Calculated properties

amorphous SiOₓ (x = 1.75) containing one interstitial In atom (charge 0, mean over cells' lowest sites) was studied in r2SCAN (remark: this method missed its lab check; the glass is a bond-switching model), where its distance from In to its nearest atom equals 2.63 Å. Within HSE06-D3(BJ)//r2SCAN+rVV10, the etch step SF4(g) → F (on 1 Si) + SF3 (on 1 Ge) (SF4 breaking its S-F bond) on clean Si<sub>0.5</sub>Ge<sub>0.5</sub>(100)-p(2×2) with buckled dimers (1.22 nm² cell) (remark: its k-points omit Γ, so the gap may be too wide; one random arrangement of the alloy) is found to have a theoretical gap of the thin slab with its surface states (before the step) of 0.92 eV, a highest occupied level of the slab (before the step, relative to vacuum) of -5.43 eV, a lowest unoccupied level of the slab (before the step, relative to vacuum) of -4.51 eV and a theoretical gap of the thin slab with its surface states (with the products adsorbed) of 1.07 eV. Within RPBE//rev-vdW-DF2, SiH2I2 adsorbed on Ru/Si-terminated CsCl-type RuSi(110) precovered with 5.1 I per nm² (0.97 nm² cell) (remark: the same calculation in rev-vdW-DF2 missed its lab check on clean surfaces) is found to have an adsorption energy (negative if bound) of 0.95 eV. Within DD-PBE0 on HSE06 geometries, Ga on In's site next to interstitial O in bixbyite In2O3 (Ia-3) (charge +1, spin 1/2, on the In site with 6 O at a mean 2.19 Å, about C1 symmetry, nucleus: Ga with 6 O at 1.90 to 2.21 Å, part of the defect, 2.01 Å from the atom with the most spin) (remark: the isotropic part lacks core polarization) is found to have an isotropic ⁶⁹Ga hyperfine coupling a of -32.6 MHz and an axial ⁶⁹Ga hyperfine coupling b (A∥ = a + 2b) of -0.68 MHz.